Computed values

formula; space group; system; functional; remark; result
amorphous multicomponent oxide with In, Ga and Zn cations in a mole ratio of 10:1:1; -; "O atom (bonded to 3 In and 1 Ga; 3.24 Å from the defect) at interstitial H (charge -1; as H on metal; nearest metals In at 2.0 Å, In at 2.0 Å, In at 2.5 Å, In at 3.0 Å and Zn at 3.1 Å)"; r²SCAN; "such values missed their lab check; a learned potential made the glass; usually not the lowest form at this charge"; "NQCC C_Q for ¹⁷O 2.06 MHz; asymmetry parameter η of the electric field gradient tensor 0.63"
amorphous oxide of Ga and Zn in the atomic ratio 5:1; -; "O vacancy (charge +1; the missing O was bonded to 2 Ga and 1 Zn; nearest metals Ga at 1.8 Å, Zn at 2.0 Å, Ga at 2.7 Å, Ga at 3.2 Å and Ga at 3.7 Å)"; HSE06 on r2SCAN geometries; "not checked against measurements; a learned potential made the glass; this form is never the stable one in HSE06"; "rms width of the whole ESR spectrum from In, Ga and H hyperfine coupling 105.9 mT; standard deviation of the complete electron paramagnetic resonance line shape from hyperfine coupling to all indium, gallium and hydrogen nuclei but the single largest contributor 2.5 mT; fractional spin participation ratio in a supercell of approximately 170 atoms 0.026"
amorphous InGaZnO4; -; "Ga atom (bonded to 4 O; 3.67 Å from the defect) at interstitial H (charge -1; as a hydroxyl; nearest metals Zn at 2.4 Å, Zn at 2.5 Å, In at 2.6 Å, Zn at 3.0 Å and Ga at 3.4 Å)"; LAK on r2SCAN geometries; "such values missed their lab check; a learned potential made the glass; metals trap two of the electrons, and in HSE06 such forms are almost never as stable as charge +1"; C_Q (e²qQ/h) of ⁷¹Ga -17.2 MHz
OH-terminated α-cristobalite SiO2(101) bearing 4.9 single Si–OH groups per square nanometer; -; "C atom (in C2H7O3Si; bonded to 3 H and O; one of 2 alike) of the adsorbed product of the step O-Si(nPr)(OMe)2* + H2O → O-Si(OH)(OMe)2* + C3H8 (earlier: Si(nPr)(OMe)3 binds at O-H and loses OMe as MeOH), adsorbed at an areal density of 0.61/nm²"; r2SCAN ΔSCF on r2SCAN+rVV10 geometries; "its lab check passed, but had no case like this; the product may have lower forms"; C 1s BE (vs. E_vac of the adsorbate-free surface, one-point calibration to experiment) 292.12 eV
gallium phosphide (GaP); -; hydrogen in an interstitial position, defect charge -1, concentration 1e20 cm⁻³, carrier-phonon scattering not included; HSE06 (partly with r2SCAN force constants) + T-matrix and Boltzmann transport; "the same calculation in r2SCAN missed its lab check on dopants that give free carriers; the defect's scattering is probably a little low; may not be converged in the phonon mesh"; "κL reduction at 300 K 63 %; 300 K thermal resistivity rise due to defects 15 m K/kW"
amorphous multicomponent oxide with In, Ga and Zn cations in a mole ratio of 2:3:1; -; "O vacancy (charge +1; the missing O was bonded to 1 In, 1 Ga and 1 Zn; nearest metals Ga at 1.7 Å, Zn at 2.0 Å, In at 2.1 Å, In at 3.2 Å and Zn at 3.5 Å)"; LAK on r2SCAN geometries; "not checked against measurements; a learned potential made the glass; this form is never the stable one in HSE06"; "rms width of the whole ESR spectrum from In, Ga and H hyperfine coupling 574.1 mT; standard deviation of the complete electron paramagnetic resonance line shape from hyperfine coupling to all indium, gallium and hydrogen nuclei but the single largest contributor 22.0 mT; fractional spin participation ratio in a supercell of approximately 170 atoms 0.028"
H-terminated Si(001)-(2×1); -; band of the rock of BH2 bonded to two Ge (one mode per cell) at the reacting site after the step BH3(g) + H* → BH2* + H2(g) (at a surface Ge atom next to Ge), 2.4 nm² per periodic cell; PBEsol; "not checked against measurements; the product may have lower forms"; IR intensity per cell from the dynamic dipole normal to the surface 0.0 km/mol
amorphous oxide of In and Zn in the atomic ratio 1:3; -; "In atom (bonded to 4 O; to 5 O without the defect; 2.45 Å from the defect) at an O vacancy holding one H (charge +1; as H on metal; the missing O was bonded to 2 In and 2 Zn; nearest metals Zn at 1.8 Å, Zn at 2.3 Å, In at 2.5 Å, In at 2.6 Å and Zn at 2.8 Å)"; r²SCAN; "such values missed their lab check, which had only other elements; a learned potential made the glass"; "¹¹⁵In NMR quadrupolar coupling parameter C_Q -152 MHz; asymmetry parameter η of the electric field gradient tensor 0.48"
amorphous oxide of In and Zn in the atomic ratio 1:5; -; "O atom (bonded to 1 In and 3 Zn; 2.93 Å from the defect) at interstitial H (charge -1; as a hydroxyl; nearest metals Zn at 2.3 Å, Zn at 2.4 Å, Zn at 2.4 Å, Zn at 2.5 Å and In at 2.8 Å)"; r²SCAN; "such values missed their lab check; a learned potential made the glass; it may ionize in a larger cell; metals trap two of the electrons, and in HSE06 such forms are almost never as stable as charge +1"; "NQCC C_Q for ¹⁷O -1.40 MHz; asymmetry parameter η of the electric field gradient tensor 0.76"
β-silicon nitride; -; silicon vacancy paired with phosphorus substituting for silicon, charge -3, Cs symmetry, local vibrational mode: the 3rd highest of 3 found about its light atoms, mostly of atoms other than the defect's P, in a phonon gap; r²SCAN; "further local modes may be missing; may lie within the host's longitudinal optical band"; "fractional contribution to the mode's kinetic energy from the largest contributor of 3 nitrogen atoms 1.72 Å from the defect's phosphorus 0.46; mode kinetic energy fraction on N at 1.72 Å from the defect P atom (2nd highest value among 3 such neighbors) 0.11; fractional contribution of the defect's phosphorus atom to the kinetic energy of the mode 0.07; KE(N)/KE(mode) for N at 1.72 Å from defect P (3rd highest ratio of 3 such atoms) 0.05"
tungsten carbide (WC); P-6m2, no. 187; WC structure, under uniaxial tensile stress along [10-10]; r²SCAN; -; "σ_true (tension, ε = 1%) 6.36 GPa; σ_true (tension, ε = 2.5%) 15.6 GPa; σ_true (tension, ε = 5%) 29.4 GPa; σ_true (tension, ε = 7.5%) 41.9 GPa; σ_true (tension, ε = 10%) 52.7 GPa; σ_true (tension, ε = 12.5%) 61.5 GPa"
pristine TiN(100); -; "reaction SiMe2(nBu)(NMe2) → C8H20NSi* + H* (by C-H scission, with the H going to the surface's N; SiMe2(nBu)(NMe2) = butyl(dimethylamino)dimethylsilane), in-plane cell area 1.16 nm²"; r2SCAN+rVV10; not checked against measurements; reaction energy from the separated reactants to the adsorbed products -0.71 eV
gas-phase reaction SbH2(OEt) → SbH + EtOH; -; -; r2SCAN-D4//PBE0-D3(BJ); "not checked against measurements; the products need a change of spin"; single-step barrier height in enthalpy at 298 K 182.0 kJ mol⁻¹
antipolar orthorhombic (Pbca) HfO2 with Bi on 6.25% of the cation sites and compensating vacancies on 1.56% of the O sites; -; stress-free, one quasi-random Hf30Bi2O63 cell; r2SCAN+rVV10; -; "Q_Bader(Bi), mean 1.99 e; Q_Bader(Hf), mean 2.73 e; Q_Bader(O), mean -1.36 e"
4H-silicon carbide; -; technetium substituting for silicon, most stable configuration of each charge state; HSE06; not checked against measurements; "change in defect formation energy at -1.5% volumetric strain under hydrostatic deformation, charge state 0 134 meV; change in defect formation energy at +1.5% volumetric strain under hydrostatic deformation, charge state 0 -130 meV; ΔE_form (-2% biaxial strain, (001) plane, q = 0) 367 meV; ΔE_form (+2% biaxial strain, (001) plane, q = 0) -366 meV; ΔE_form (-1% strain, uniaxial stress ∥ [100], q = 0, most stable orientation) 56 meV; ΔE_form (+1% strain, uniaxial stress ∥ [100], q = 0, most stable orientation) -83 meV"
bulk NiO; Fm-3m; etch reaction NiO(s) + 2 HCOOH(g) → Ni(HCOO)2(g) + H2O(g); rev-vdW-DF2//r2SCAN+rVV10; "only r2SCAN+rVV10 has a lab check's verdict; another spin state is close in energy"; energy of the overall reaction per atom removed 1.18 eV
surface reaction CH2C(C)CH2(ads) → CH2CCH2(ads) + C(ads) on Mo/N-terminated β-Mo2N(001); -; -; RPBE//rev-vdW-DF2; not checked against measurements; reaction energy with each species adsorbed separately -0.09 eV
bilayer of WSSe (Se-W-S from the bottom) on MoSSe (S-Mo-Se from the bottom) in AbA AcA stacking; -; site letters run upward, cations lowercase and anions uppercase, layers constrained to equal in-plane lattice constants; optB86b-vdW; "not checked against measurements; sensitive to the choice of valence shells"; "stacking energy relative to AbA BaB 69.38 meV per unit cell; vertical separation between the closest atomic planes of neighboring layers 3.771 Å"
indium phosphide (InP); -; tin substituting for indium, charge +1, atom: P with 1 Sn at 2.53 Å and 3 In at 2.60 Å, 2.5 Å from the defect; r2SCAN ΔSCF; "such values missed their lab check, which had only other elements; one k-point can split like atoms by about 0.3 eV"; "P 2p XPS chemical shift relative to the defect-free host 0.59 eV; P 2p BE shift due to initial-state effects, relative to the perfect lattice 0.61 eV; final-state relaxation contribution to the P 2p BE shift from the perfect-lattice value -0.02 eV"
Al segregated at the Σ5 (310)[001] symmetric tilt grain boundary in bcc Mo; -; area per solute atom of 0.78 nm²; PBEsol; only its sign in r2SCAN was checked against measurements; Rice-Wang embrittlement energy per solute atom, signed negative for embrittlers and positive for cohesion enhancers, solute at its lowest-energy site on either fracture surface -1.14 eV
isolated Cl adatom on an unsupported InSe monolayer; -; -; HSE06; "the same atoms are lower as another defect; such values missed their lab check"; "ε(0/-) − Ev 1.51 eV; Ec − ε(0/-) 0.76 eV; vacuum-aligned ε(0/-1) -4.93 eV"
S at the coincidence boundary between Cu (111) and hexagonal wurtzite AlN (000-1) terminated by N; -; 0.72 nm² of interface per solute atom, surface cell ratio 13:9, relative rotation 13.9°, residual AlN strain -2.2% / -2.2%; r²SCAN; "not checked against measurements; an idealized interface, with no sites tried inside the AlN"; solute binding energy at the most stable site relative to a substitutional site in bulk Cu, negative if bound -0.89 eV
tantalum nitride (TaN); P-62m, no. 189; oxygen in an interstitial position, most favorable position, O surrounded by 4 Ta and 6 N atoms, with respect to O in gaseous O2; r2SCAN+rVV10 on rescaled r2SCAN geometries; not checked against measurements; "E_sol (no ZPE) -2.49 eV; E_sol incl. r2SCAN ZPE -2.42 eV"
the gas-phase dissociative ionization e⁻ + ZnMe(nPr) → Zn(nPr) + CH3⁺ + 2 e⁻; -; -; r2SCAN-D4//ωB97X-D3(BJ); not checked against measurements; thermochemical threshold at 0 K 13.01 eV